First-principles data

With ωB97M-V//PBE0-D3(BJ), we obtain for the gas-phase reaction BHCl2 → BCl2 + H (remark: not checked against measurements) an enthalpy change for the reaction at 298 K of 443.7 kJ/mol.